Calculated properties

PBEsol predicts that InGa₄AsSb₄ in Cm has an elastic Debye temperature of 248.9 K.
r²SCAN predicts that MgAg₂GeSe₄ in I4̄ has an elastic Debye temperature of 189.5 K.
MACE-MPA-0 (machine-learned potential) predicts that Sr₂AgPdNi₇Au in P6̄m2 has an elastic Debye temperature of 310.4 K.
SevenNet-l3i5+D3(BJ) (machine-learned potential) gives Ca₆SnSiO₂ in Pmma an elastic Debye temperature of 415.9 K.